Relaxed structures from a DFT study of MoO2Cl2 adsorbed on bare zinc-blende ZnS(110)

They can include metastable forms and reference structures, such as a clean host or a free molecule. Learned potentials proposed many of the starting structures, and made any amorphous part.

A slab (Cl2MoO2S30Zn30), relaxed in r2SCAN+rVV10 with the first 24 atoms held:
65
Lattice="11.3905 0 0 0 10.7391 0 0 0 29" pbc="T T F"
S 1.899 3.935 5
S 5.695 3.935 5.001
S 9.492 3.935 5
S 1.899 9.304 5
S 5.695 9.304 5.001
S 9.492 9.304 5
Zn 0 5.002 5.55
Zn 3.797 5.002 5.551
Zn 7.594 5.002 5.551
Zn 0 10.371 5.551
Zn 3.797 10.371 5.551
Zn 7.594 10.371 5.551
S 0 1.351 7.039
S 3.797 1.351 7.039
S 7.594 1.351 7.039
Zn 1.899 2.704 6.959
Zn 5.695 2.704 6.959
Zn 9.492 2.704 6.959
S 0 6.721 7.039
S 3.797 6.72 7.039
S 7.594 6.72 7.039
Zn 1.899 8.074 6.959
Zn 5.695 8.073 6.959
Zn 9.492 8.074 6.959
S 1.889 4.029 8.937
S 9.499 4.042 8.922
S 5.702 4.074 8.863
Zn 3.773 5.4 8.936
S 5.699 9.346 8.94
S 9.497 9.336 8.949
S 1.875 9.353 8.931
Zn 3.778 10.674 8.904
Zn 7.61 10.688 8.911
Zn 11.376 10.728 8.934
Zn 0 5.422 8.966
Zn 7.624 5.43 9.001
Zn 5.675 2.528 10.563
S 3.753 1.312 10.748
S 7.608 1.325 10.762
S 11.369 1.355 10.808
S 3.806 6.78 10.826
Zn 1.879 2.679 10.867
Zn 9.469 2.722 10.858
S 0.01 6.771 10.88
S 7.597 6.7 10.969
Zn 5.743 8.142 10.975
Zn 9.462 8.123 10.994
Zn 1.913 8.17 10.977
Zn 3.583 5.055 12.219
Zn 11.371 5.01 12.303
S 5.618 3.944 12.427
Zn 0.009 10.427 12.371
Zn 3.869 10.63 12.572
Zn 7.573 10.592 12.558
Zn 7.667 5.106 12.662
S 1.853 3.878 12.879
S 9.533 3.864 12.854
S 1.946 9.43 12.903
S 5.708 9.354 12.905
S 9.482 9.402 12.91
O 4.46 1.607 13.883
O 7.168 1.527 13.953
Mo 5.84 2.5 14.386
Cl 6.885 4.739 15.032
Cl 5.557 2.355 16.627
